HSE06 with spin-orbit coupling where it matters, at 300 K gives MnSiB (space group I4mm, tetragonal) a HSE06 electron DOS mass of 1.25 m_e.
HSE06 hybrid DFT predicts that GaO(OH) (space group Pmn2_1, orthorhombic) has a HSE06 electron DOS mass of 0.40 m_e, a HSE06 conduction-band complexity factor of 1, a HSE06 electron effective mass along the lightest direction of 0.33 m_e, a maximum eigenvalue of the electron effective mass tensor at the HSE06 level of 0.51 m_e, an assured electron complexity factor (HSE06) of 1 and an assured electron density-of-states effective mass (HSE06) of 0.40 m_e.
HSE06 with spin-orbit coupling where it matters, at 300 K predicts that Cd2TeS (space group P-4m2) (carriers: both) has a HSE06 electron DOS mass of 0.12 m_e and a HSE06 hole DOS mass of 0.68 m_e.
HSE06 with spin-orbit coupling where it matters, at 300 K gives Mg3As2 (space group Fdd2, orthorhombic) (carriers: both) a HSE06 electron DOS mass of 0.45 m_e and a HSE06 hole DOS mass of 0.55 m_e.
HSE06 with spin-orbit coupling where it matters, at 300 K gives HgSe (space group Pnma) (carriers: electrons) a HSE06 electron DOS mass of 0.96 m_e.
HSE06 with spin-orbit coupling where it matters, at 300 K gives ordered Ge0.5Si0.5 (space group Pnma, orthorhombic) a HSE06 electron DOS mass of 0.49 m_e.
HSE06 with spin-orbit coupling where it matters, at 300 K gives Ag3Ge5P6 (space group I-43m, cubic) (carriers: electrons) a HSE06 electron DOS mass of 0.70 m_e.
HSE06 with spin-orbit coupling where it matters, at 300 K predicts that ZnSnO2 (space group Pmn2_1, orthorhombic) has a HSE06 electron DOS mass of 1.00 m_e.
HSE06 with spin-orbit coupling where it matters, at 300 K predicts that ScSbSe2S (space group I4/m) (carriers: electrons) has a HSE06 electron DOS mass of 1.50 m_e.
HSE06 hybrid DFT gives α-SnS (space group Pnma) a HSE06 electron DOS mass of 0.42 m_e, a HSE06 conduction-band complexity factor of 2.2, a HSE06 electron effective mass along the lightest direction of 0.18 m_e, a maximum eigenvalue of the electron effective mass tensor at the HSE06 level of 0.49 m_e, a smallest HSE06 direct gap between the first and second conduction bands near the band edge of 0.79 eV and an assured electron complexity factor (HSE06) of 2.2.
HSE06 with spin-orbit coupling where it matters, at 300 K predicts that ZrSe2S (space group P2_1/m, monoclinic) (carriers: electrons) has a HSE06 electron DOS mass of 0.93 m_e.
HSE06 with spin-orbit coupling where it matters, at 300 K gives GeS (space group P2_1/m, monoclinic) (carriers: electrons) a HSE06 electron DOS mass of 0.30 m_e.
HSE06 with spin-orbit coupling where it matters, at 300 K gives GaSiS (space group R-3m, rhombohedral) a HSE06 electron DOS mass of 0.22 m_e.
HSE06 with spin-orbit coupling where it matters, at 300 K predicts that ordered GeSe0.5S0.5 (space group P2_1/m, monoclinic) (carriers: electrons) has a HSE06 electron DOS mass of 1.24 m_e.
HSE06 with spin-orbit coupling where it matters, at 300 K predicts that Zn2PdO3 (space group Immm, orthorhombic) (carriers: electrons) has a HSE06 electron DOS mass of 0.84 m_e.
HSE06 with spin-orbit coupling where it matters, at 300 K gives In2Se3 (space group P6_3mc, hexagonal) a HSE06 electron DOS mass of 1.34 m_e.